DFT results

compound, space group, system, expt., theory, work function [eV]
ScTi₂N₂, "Immm, #71", (001) facet, -, r2SCAN meta-GGA, 2.52
WSi, "P2₁3, #198", (110) facet, -, r2SCAN meta-GGA, 4.87
Nowotny phase Nb₅Si₃N, -, (11-22) facet, -, r2SCAN meta-GGA, 4.16
Nb3Ga, P42/n, (110) surface, -, DFT (PBEsol), 4.12
Co2MnGe, Fm-3m, (331) surface, -, RPBE, 4.16
Lu₃Pt₄, "R-3, #148", (41-50) facet, -, r2SCAN meta-GGA, 3.72
NiAs-type TiSb, P63/mmc, (11-23) surface, -, r2SCAN meta-GGA, 4.32
Mn₂Al₅, "P6₃/mmc, #194", (11-20) facet, -, r2SCAN meta-GGA, 4.12
Zr₂Si, "I4/mcm, #140", (101) facet, -, r2SCAN meta-GGA, 3.26
Zr₄IrCu, "I422, #97", (310) facet, -, r2SCAN meta-GGA, 3.70
alpha-MoSi₂, -, (103) facet, MoSi2 (I4/mmm): work function = 4.73 eV, r2SCAN meta-GGA, 4.59
HfCrSi, Pnma, (012) surface, -, r2SCAN meta-GGA, 4.05